Simulation summary

fcc Cu Σ7 (321)[-111] symmetrical tilt boundary containing Al, solute coverage of one atom per 0.96 nm² by DFT-r2SCAN (remark: this method missed its lab check) -> segregation energy from a substitutional site in bulk Cu (negative if bound) (most stable site) -0.13 eV